Simulation summary

crystal  symmetry  case  theory  remark  result
GeBi2Sb2Te7  P-3m1  -  DFT-LDA  doubtful: it includes the strain energy of another functional's geometry  formation energy -0.13 eV/atom
strontium hafnium oxide (SrHfO3)  Imma  -  GGA-PBE  -  mean atomic volume 13.9 Å^3/atom
YbZrWO6  P4mm  -  GGA-PBEsol  -  mean atomic volume 13.5 Å^3/atom
CdZn4S3Se2  R3m  -  GGA-PBEsol  -  mean atomic volume 21.5 Å^3/atom
actinium bromide (AcBr3)  P63/m  -  r²SCAN  -  electron effective mass m* 0.80 m_e
SrAl2TiO6  P4/mmm  on the lattice of SrAl2HfO6  DFT-LDA  -  hole effective mass (harmonic mean over directions) 0.619 m_e
hafnium vanadium oxide (HfVO4)  P-4m2  -  vdW-DF  doubtful: it includes the strain energy of another functional's geometry  formation energy -2.99 eV/atom
hafnium oxide (HfO2)  Pbca  -  GGA-PBE  -  relative energy E_rel (reference: Pca21 structure) -18.96 meV/atom